Calculated properties

formula  symmetry  functional  cell volume per atom [Å^3/atom]
Ta5NbN6  P-6  PET-OMAD-S (machine-learned potential)  11.3
orthorhombic HfMg₅  Cmmm, No. 65  DFT-r2SCAN  21.9
Hf2OSe  R3m  MACE-MPA-0 (machine-learned potential)  15.4
hexagonal Nb₃Ta₄  P6/mmm, No. 191  PET-OMat-S (machine-learned potential)  18.7